At the DFT-PBEsol level, L12 Fe3Pt (remark: doubtful) shows a mean Fermi speed of 3.001 10⁵ m/s.
According to PET-MAD-S 1.6 (machine-learned potential), the (111) facet of β1-trinickel silicide (6.1 Å thick film) has a surface energy γ of 2.15 J m-2.
According to r2SCAN+D3(BJ), a two-dimensional structure of 3R-indium monoselenide (1-layer slab) has an IP of 6.30 eV.
At the DFT-PBEsol level, neutral V_Ga (3-fold site) in Ga2NAs (P3m1) (36-atom supercell) shows a near-Fermi-level density of states (DOS, window half-width ≈ 0.4 eV) of 0.153 states/eV per atom.
According to r2SCAN+D3(BJ), W2SSe3 (C2/m) has a theoretical lowest direct bandgap of 1.533 eV.
According to DFT-r2SCAN, Cl substituting for B in AlB2-type ZrB2 (P6/mmm) (1 in 16) has a substitution energy of 7.10 eV.
At the DFT (LDA) level, the (100) facet of InAl2PAs2 (I-4m2) (4.1 Å thick film) shows a theoretical lowest direct bandgap of 1.584 eV.
At the DFT-PBEsol level, Al_Si in 2H-silicon carbide (doped with 12.5% aluminum and biaxially strained by -0.5% in the (0001) plane) (remark: doubtful) shows a total spin moment per cell of 0.240 μ_B and a maximum local spin moment of 0.033 μ_B.
At the DFT (LDA) level, a two-dimensional structure of HfPtS4 (remark: doubtful: it includes the strain energy of another functional's geometry) shows a formation energy from the elements of -1.05 eV/atom.
According to rSCAN, the (010) facet of ordered Mo0.75W0.25Si2 (Immm) (7.9 Å thick film) has a near-Fermi-level density of states (DOS, window half-width ≈ 0.2 eV) of 0.376 states/eV per atom.
According to DFT-PBEsol, Al substituting for Si in LaLuSi2O7 (C2) (16.7% Al) (remark: doubtful: the moment doesn't fit the electron count, so bands are partly filled on this k-mesh) has a total spin moment per cell of 0.817 μ_B and a maximum local spin moment of 0.124 μ_B.
At the DFT-HSE06 level, the (100) facet of zirconium silicon telluride (P4/nmm) (3.7 Å thick film) shows an E_vac − EF of 4.38 eV.